Calculated properties

We ran HSE06+D3 on Cu2ZrS3 (P2_1/m) and found that its unit cell dimension a is 6.629 Å, its cell parameter along the b axis is 3.643 Å, its lattice parameter c is 9.640 Å, its crystallographic density Dx is 4.518 g/cc, its average nearest-neighbor distance is 2.337 Å and its conventional-cell β is 96.76 °.

We ran PBEsol on Fe substituting for Rh (next to 6 Rh and 6 Ru) in Ru4Rh3Ni (P-6m2) (8.33% Fe) and found that its unit cell dimension a is 2.677 Å, its lattice parameter c is 16.81 Å, its ⟨d⟩ from the doped site to its 12 NNs is 2.657 Å and its change in cell volume per atom is -0.499 %.

We ran r2SCAN on RbCrVCl6 (P312) and found that its unit cell dimension a is 6.276 Å, its lattice parameter c is 7.435 Å, its crystallographic density Dx is 2.626 g/cc, its average nearest-neighbor distance is 2.486 Å and its shortest interatomic distance is 2.376 Å.

We ran r2SCAN on Ir2Ni (I4/mmm) and found that its unit cell dimension a is 2.697 Å, its lattice parameter c is 10.81 Å, its crystallographic density Dx is 18.71 g/cc, its average nearest-neighbor distance is 2.595 Å and its shortest interatomic distance is 2.595 Å.

When a tungsten atom occupying a titanium lattice site in L12 TiRh3 (1 in 8) is calculated with r2SCAN, the unit cell dimension a is 3.822 Å, the ⟨d⟩ from the doped site to its 12 NNs is 2.689 Å and the change in cell volume per atom is 0.077 %.

We ran r2SCAN on Hg5ZnS3Se3 (P3m1) and found that its unit cell dimension a is 4.208 Å and its lattice parameter c is 20.83 Å.

When a lanthanum atom occupying a uranium lattice site in URuSi (Pnma) (1 in 8) is calculated with PBEsol (remark: doubtful: the cells may be in different spin or electronic states, so their differences needn't come from the stated change), the unit cell dimension a is 7.408 Å, the cell parameter along the b axis is 4.100 Å, the lattice parameter c is 6.600 Å, the ⟨d⟩ from the doped site to its 13 NNs is 3.090 Å and the change in cell volume per atom is 3.096 %.

We ran r2SCAN on a germanium atom occupying a silicon lattice site (next to 8 Nb and 2 Si) in TaNb4Si3 (C2/c) (1 in 12) and found that its unit cell dimension a is 11.25 Å, its cell parameter along the b axis is 10.03 Å, its lattice parameter c is 5.105 Å, its ⟨d⟩ from the doped site to its 10 NNs is 2.664 Å and its change in cell volume per atom is 0.427 %.